compound, symmetry, system, functional, remark, result
"hydroxylated hexagonal La2O3(0001), with 10.0 OH per nm²", -, "reaction O-AlEt2* + H2O → O-AlEt(OH)* + C2H6 (co-reactant's ligand exchange; following O-H* + AlEt3 → O-AlEt2* + C2H6; the grafted Al is bonded to one O and one OH of the surface), 1.20 nm² cell", r2SCAN+rVV10, -, "change in zero-point energy on adsorption, before reaction 0.11 eV; change in the reaction energy on including ZPE, for separated reactants going to separated products 0.06 eV"
boron at the Σ9 (221)[1-10] symmetric tilt grain boundary in bcc tungsten, -, one segregated atom for every 0.90 nm² of boundary, RPBE, only its sign in r2SCAN was checked against measurements, "ΔW_sep per solute atom (Rice-Wang), solute at the most stable site of either fracture surface, negative for embrittlement 0.68 eV"
β-Ga2O3, C2/m, "interstitial Li, charge +1, Cs symmetry, local vibrational mode: the only one, mainly a stretch of O-Li", RPBE at r2SCAN's lattice, "its lab check passed, but had no case like this", mode frequency (harmonic) 880 cm⁻¹
low-cristobalite SiO2(101) with 4.9 NH2 per square nanometre, -, "etch step (*O)3Si(NH2) + HF(g) + HF(g) → (*O)3SiF + HF(g) + NH3(g) (HF replacing NH2, with a second HF as the proton's relay), supercell cross-section 1.63 nm²", HSE06-D3(BJ)//r2SCAN+rVV10 with a CCSD(T) cluster correction, "r2SCAN+rVV10 missed its lab check on barriers; the surface is metastable, as it has a lower form", "E(TS) − E(adsorbed reactants) 0.58 eV; E_TS (relative to separated reactants) -0.70 eV; backward activation energy E_a,b (adsorbed products as reference) 0.75 eV; maximum energy increase from any state to any later state along the reaction path, counting desorption 0.77 eV"
"free-standing TiO2(110) thin film (rutile, P42/mnm, 6 cation layers)", -, "2×1 in-plane supercell, bare slab, 1 Ta replacing Ti plus 1 N replacing O in a 38 Å² cell, dopants in the topmost cation layer", r2SCAN on r2SCAN+rVV10 geometries, the same calculation in r2SCAN+rVV10 missed its lab check, Ta dopant segregation energy from the center of the film (negative favors segregation) -0.358 eV per Ta
"Ni(CH2CHCH2)2(ads) on (Ni,Si)-terminated NiSi(111) with I preadsorbed at 5.2 nm⁻²", -, cell cross-section 1.16 nm^2, RPBE//rev-vdW-DF2, "the same calculation in rev-vdW-DF2 missed its lab check on clean surfaces; the layer rearranges into a higher form than its reference, and a lower one may exist", adsorbate binding energy (negative = attractive) 1.81 eV; adsorption energy difference from the bare surface (positive if weaker) 3.59 eV
a free-standing (001) film of 6 cation layers cut from monoclinic (P21/c) ZrO2, -, "2×1 cell, bare, doped with 2 Ga for Zr and 1 O vacancy per 54 Å² cell, dopants in the outermost cation layer", LDA on r2SCAN+rVV10 geometries, the same calculation in r2SCAN+rVV10 missed its lab check; the doped film is only metastable with the dopants in the middle, "segregation energy per Ga atom from the film center, negative if favored -0.943 eV per Ga"
polar Pca2₁ phase of ZrO2 with 6.25 cat.% Er and compensating vacancies on 1.56% of O sites, -, "(111)-oriented film at +2% epitaxial strain, biaxial, one Zr30Er2O63 special quasirandom structure, uniform switching through the Pbcm phase, oxygen ions passing through the cation planes", r2SCAN+rVV10, 4f levels left out, volume per cation site (TS) 34.43 Å3; theoretical bandgap energy (at the transition state) 3.71 eV